DFT results

aluminum nitride, Y–Hf complex (Y(Al)–Hf(Al)), charge -1, spin 1, about Cs symmetry, nucleus: Al with 4 N at 1.88 to 1.90 Å, 5.44 Å from the atom with the most spin, mean of 2 alike by PBEsol on HSE06 geometries (remark: the isotropic part lacks core polarization) → isotropic ²⁷Al HFCC 8.19 MHz, ²⁷Al dipolar hyperfine coupling b (A∥ = a_iso + 2b) 0.40 MHz
theta-aluminum oxide, vacancy–N complex (V(Al)–N(O)), charge -2, spin 1, on the Al site with 4 O at a mean 1.77 Å and the O site with 3 Al at a mean 1.83 Å, about Cs symmetry, nucleus: Al with 5 O at 1.84 to 2.09 Å and 1 N at 1.93 Å, 1.93 Å from the atom with the most spin, mean of 2 alike by hybrid DFT (HSE06) (remark: the isotropic part lacks core polarization) → isotropic ²⁷Al HFCC -10.9 MHz, ²⁷Al dipolar hyperfine coupling b (A∥ = a_iso + 2b) 2.64 MHz